* a-In-Ga-O (cation ratio In:Ga = 2:1), In atom (bonded to 6 O; to 5 O without the defect; 3.57 Å from the defect) at an O vacancy with one H 2.8 Å away (charge -1; as H on metal; the missing O was bonded to 2 In and 2 Ga; the metals nearest to the vacant site are In at 1.8 Å, Ga at 1.9 Å, In at 2.2 Å, Ga at 2.5 Å and Ga at 3.6 Å): HSE06 on r²SCAN geometries (remark: such values missed their lab check, which had only other elements; a learned potential made the glass; metals trap two of the electrons, and in HSE06 such forms are almost never as stable as charge +1; includes a lasting rearrangement of the glass) indium-115 quadrupolar coupling C_Q -183 MHz
* amorphous phase of In-Ga-Zn-O with 1:1:2 cation stoichiometry, In atom (bonded to 5 O at 2.07 to 2.20 Å), undefected host, quenched structure no. 8: LAK on r²SCAN geometries (remark: such values missed their lab check, which had only other elements; a learned potential made the glass) indium-115 quadrupolar coupling C_Q 230 MHz
* amorphous phase of In-Ga-Zn-O with 2:1:1 cation stoichiometry, In atom (with a share of the trapped electrons; neighbours O at 2.06, 2.14 and 2.16 Å; nearest metal Ga at 2.66 Å; 1.77 Å from the defect) at an O vacancy with one H 2.3 Å away (charge -1; as H on metal; the missing O was bonded to 1 In, 1 Ga and 1 Zn; the metals nearest to the vacant site are Ga at 1.6 Å, In at 1.8 Å, Zn at 2.6 Å, Zn at 2.9 Å and Ga at 3.4 Å): LAK on r²SCAN geometries (remark: such values missed their lab check, which had only other elements; a learned potential made the glass; metals trap two of the electrons, and in HSE06 such forms are almost never as stable as charge +1) indium-115 quadrupolar coupling C_Q -194 MHz, quadrupole asymmetry parameter η 0.58
* amorphous In-Zn oxide (In:Zn = 5:1), In atom (bonded to 5 O at 2.09 to 2.22 Å), defect-free, quenched sample 3: LAK on r²SCAN geometries (remark: such values missed their lab check, which had only other elements; a learned potential made the glass) indium-115 quadrupolar coupling C_Q 246 MHz
* a-In-Zn-O (cation ratio In:Zn = 1:1), In atom (with a share of the trapped electrons; neighbours O at 2.11, 2.11 and 2.18 Å; nearest metal Zn at 2.90 Å; 1.37 Å from the defect) at an O vacancy (charge 0; the missing O was bonded to 2 In and 2 Zn; nearest metals In at 1.4 Å, Zn at 1.7 Å, In at 2.6 Å, Zn at 2.7 Å and Zn at 3.0 Å): r2SCAN (remark: such values missed their lab check, which had only other elements; a learned potential made the glass; it may ionize in a larger cell) indium-115 quadrupolar coupling C_Q 384 MHz, quadrupole asymmetry parameter η 0.26
* amorphous In-Ga-Zn oxide (In:Ga:Zn = 2:1:3), In atom (bonded to 5 O; to 6 O without the defect; 2.48 Å from the defect) at an O vacancy holding two H (charge 0; as two H on metals; the missing O was bonded to 3 In and 1 Zn; nearest metals In at 2.0 Å, Zn at 2.3 Å, In at 2.5 Å, In at 2.5 Å and Zn at 2.6 Å): HSE06 on r²SCAN geometries (remark: such values missed their lab check, which had only other elements; a learned potential made the glass) indium-115 quadrupolar coupling C_Q 221 MHz
* amorphous phase of In-Ga-Zn-O with 3:1:1 cation stoichiometry, In atom (bonded to 6 O; 3.04 Å from the defect) at interstitial H (charge +1; as a hydroxyl; nearest metals Ga at 2.4 Å, In at 2.6 Å, In at 2.7 Å, Zn at 2.8 Å and In at 3.0 Å): LAK on r²SCAN geometries (remark: such values missed their lab check, which had only other elements; a learned potential made the glass) indium-115 quadrupolar coupling C_Q 173 MHz
* amorphous phase of In-Ga-Zn-O with 2:3:1 cation stoichiometry, In atom (bonded to 4 O; to 5 O without the defect; 2.87 Å from the defect) at an O vacancy (charge +2; the missing O was bonded to 2 In and 2 Ga; nearest metals Ga at 2.4 Å, In at 2.5 Å, Ga at 2.6 Å, In at 2.9 Å and In at 3.6 Å): HSE06 on r²SCAN geometries (remark: such values missed their lab check, which had only other elements; a learned potential made the glass) indium-115 quadrupolar coupling C_Q 327 MHz
* a-In-Ga-O (cation ratio In:Ga = 1:2), In atom (bonded to 5 O; to 6 O without the defect; 2.20 Å from the defect) at an O vacancy (charge 0; the missing O was bonded to 2 In and 2 Ga; nearest metals Ga at 1.5 Å, In at 1.8 Å, In at 2.2 Å, Ga at 2.5 Å and Ga at 3.7 Å): r2SCAN (remark: such values missed their lab check, which had only other elements; a learned potential made the glass) indium-115 quadrupolar coupling C_Q -181 MHz, quadrupole asymmetry parameter η 0.35
* amorphous phase of In-Ga-Zn-O with 1:1:4 cation stoichiometry, In atom (bonded to 5 O; 2.74 Å from the defect) at an O vacancy holding two H (charge +2; as one H on metal and a hydroxyl; the missing O was bonded to 1 In, 1 Ga and 2 Zn; nearest metals Ga at 1.9 Å, Zn at 2.0 Å, In at 2.6 Å, Ga at 3.3 Å and Zn at 3.5 Å): r2SCAN (remark: such values missed their lab check, which had only other elements; a learned potential made the glass; the structure isn't a minimum in HSE06) indium-115 quadrupolar coupling C_Q 275 MHz, quadrupole asymmetry parameter η 0.08
* amorphous phase of In-Ga-Zn-O with 4:1:1 cation stoichiometry, In atom (bonded to 6 O; 3.00 Å from the defect) at an O vacancy holding two H (charge 0; as two H on metals; the missing O was bonded to 3 In; nearest metals In at 2.1 Å, In at 2.2 Å, In at 2.2 Å, In at 3.0 Å and In at 3.4 Å): r2SCAN (remark: such values missed their lab check, which had only other elements; a learned potential made the glass; the sign means little, as η is near 1) indium-115 quadrupolar coupling C_Q 202 MHz, quadrupole asymmetry parameter η 0.94
* amorphous In-Ga-Zn oxide (In:Ga:Zn = 5:1:3), In atom (bonded to 5 O; 2.78 Å from the defect) at an O vacancy (charge +2; the missing O was bonded to 3 In and 1 Zn; nearest metals Zn at 2.1 Å, In at 2.5 Å, In at 2.6 Å, In at 2.8 Å and Zn at 3.1 Å): r2SCAN (remark: such values missed their lab check, which had only other elements; a learned potential made the glass; includes a lasting rearrangement of the glass) indium-115 quadrupolar coupling C_Q -134 MHz, quadrupole asymmetry parameter η 0.88